compound & symmetry & method & formation energy [eV/atom] \\
\hline
Al3 B4 O12 Tl1 & C2/c & r2SCAN+rVV10 & -2.7 \\
Pt2Bi3Br2 & R-3m & r2SCAN+D4 & -0.4 \\